Simulation summary

r²SCAN+rVV10 run on β-ZrF4(100) with one added ZrF4 unit, reaction Zr(NMe2)* + F* + HNMe2(g) → Zr(NMe2)2* + HF(g) at the added Zr atom (originally bonded to 6 F), 1.54 nm² cell (remark: not checked against measurements; a state may be metastable) finished: reaction energy of the ligand's uptake = 1.02 eV
PBEsol + transition-state theory with r²SCAN vibrations run on Al₈Mo₃ in C2/m, 0.2 at.% excess Mo, cell with β = 101° (remark: the same calculation in r2SCAN missed its lab check on diffusion in compounds; a lower path may exist) finished: local Arrhenius slope −k_B ∂ln D/∂(1/T) at 300 °C for net-transport, non-tracer D of whole formula units along c = 2.84 eV, log10 D_c of whole formula units (D_c in cm²/s, net transport along c, not tracer) at 100 °C = -42.4, log10 D_c of whole formula units (D_c in cm²/s, net transport along c, not tracer) at 300 °C = -29.0, log10 D_c of whole formula units (D_c in cm²/s, net transport along c, not tracer) at 400 °C = -25.3
HSE06 on r²SCAN geometries run on indium gallium oxide (amorphous, 3 In per 1 Ga), Ga atom (bonded to 4 O at 1.82 to 1.84 Å), defect-free, quenched sample 3 (remark: such values missed their lab check; a learned potential made the glass) finished: C_Q(⁷¹Ga) = 15.1 MHz
r²SCAN run on h-BN, missing N atom (v_N), at the measured lattice, charge -1 (remark: the vacancy's electrons may be shared out unevenly) finished: mean QTAIM charge q(B) of 2 atoms 2.9 Å from the centre of the defect = 2.21 e, mean QTAIM charge q(B) of 2 atoms 3.3 Å from the centre of the defect = 2.22 e, mean QTAIM charge q(N) of 2 atoms 3.6 Å from the centre of the defect = -2.22 e, Bader atomic charge at a single B site (distance to defect centre: 3.8 Å) = 2.21 e
HSE run on sulfur occupying one tungsten site in a single layer of 2H-WS₂ in vacuum with both in-plane lattice constants expanded by 2% (remark: such values missed their lab check) finished: (0/−) level relative to the valence band maximum = 1.52 eV, (0/−) level's depth below the conduction band minimum = 0.36 eV, vacuum-aligned ε(0/-1) = -4.51 eV
DFT-LDA run on anatase TiO₂ supercell of 24 formula units with 2 Ti replaced by Sc and 1 O vacancy, lowest arrangement found, stress-free, space group Pmm2, the ideal anatase cell's axes a ≤ b (remark: not checked against measurements) finished: cell parameter a = 3.749 angstrom, unit cell parameter b = 3.753 angstrom, lattice parameter c = 9.582 angstrom, volume per formula unit = 33.71 Å3
GGA-PBEsol run on LuNi₂Ge₂ in I4/mmm, r2SCAN structure finished: product of bulk resistivity and electron mean free path for current along a, with constant mean free path = 12.2 ×10⁻¹⁶ Ω m², ρ₀λ product along c (constant mean free path approximation) = 8.39 ×10⁻¹⁶ Ω m², ρ·λ (constant-MFP model, with ρ taken as 3/Tr σ) = 10.6 ×10⁻¹⁶ Ω m²
HSE06 (partly with r²SCAN force constants) + T-matrix and Boltzmann transport run on β-Si3N4 in P63/m, interstitial Mg, charge +2, no free-carrier scattering, 1e20 defects/cm³, averaged over directions (remark: the same calculation in r2SCAN missed its lab check on dopants that give free carriers; the defect's scattering is probably a little low; this method makes the pure crystal's conductivity far too high; rough, as an atom is too loosely held to be harmonic) finished: lattice thermal conductivity κ_L at 300 K with the defect modeled as a massless force-constant perturbation = 159 W m-1 K-1